When LaY3Sb3Bi (space group Immm, no. 71) is calculated with HSE06 (remark: doubtful: it includes the strain energy of another functional's geometry), the ΔEf is -1.3 eV/atom. We ran r²SCAN on the (1 1 0) surface of Co5Pd (space group P4/mmm, no. 123) (5.4 Å thin film) and found that its WF is 4.6 eV. We ran HISS on a neutral Sc-on-Zn antisite in Sc2HfZn6 (space group P6/mmm, no. 191) (27-atom supercell) and found that its density of states within about 0.4 eV of the Fermi energy is 0.399 states/eV per atom. When the (0 1 0) surface of MgCdTe2 (space group Cm, no. 8) (11.4 Å thin film) is calculated with HSE06, the calculated smallest valence-to-conduction band gap at the same k-point is 2.672 eV. We ran GAM on A15 Mo3Pt (space group Pm-3n) and found that its density of states within about 0.4 eV of the Fermi energy is 1.032 states/eV per atom. We ran LDA on the (11-20) surface of CsLiTlBi (space group R3m, no. 160) (9.8 Å thin film) and found that its EA is 2.9 eV. When a 2D slab of Ga2Te5 (space group Cmc21, no. 36) (N = 2 layers) is calculated with HSE06+D3, the ⟨dNN⟩ is 2.658 Å, the vertical distance between the top and bottom atoms is 10.92 Å and the average spacing between neighboring layers is 6.856 Å. When a Zn dopant on an Al site in Ga3AlP3As (space group Pmm2, no. 25) (site fraction 1/4) is calculated with r²SCAN, the substitutional energy is 1.4 eV. We ran r²SCAN on a (001) thin film of ScVSb (thickness t ≈ 13 Å (ordered-cell indices)) and found that its density of states within about 0.2 eV of the Fermi energy is 0.719 states/eV per atom. We ran r2SCAN+rVV10 on a Se dopant on a S site (site 4 of 8) in Ta2WSnS8 (space group P1, no. 1) (site fraction 1/16) (remark: doubtful: it includes the strain energy of another functional's geometry) and found that its substitutional energy is 0.4 eV. When BaCaBi (space group P4/nmm, no. 129) is calculated with r2SCAN+rVV10, the atomic volume is 38 Å³ per atom. We ran HISS on RbK5P2 (space group P3m1, no. 156) and found that its calculated energy band gap is 1.0 eV.